First-principles data

optB88-vdW//rev-vdW-DF2 predicts that NH$_3$* + O* → NH$_2$* + OH* over Rh(111) at an O precoverage of 11.9 per nm² (A = 1.01 nm²) (remark: the same calculation in rev-vdW-DF2 missed its lab check on clean surfaces' barriers) has an activation barrier with respect to the separately adsorbed reactants of 1.68 eV, an activation barrier for the back reaction starting from separately adsorbed products of 0.76 eV and a TS energy shift, covered minus clean surface, gas-referenced of 1.61 eV.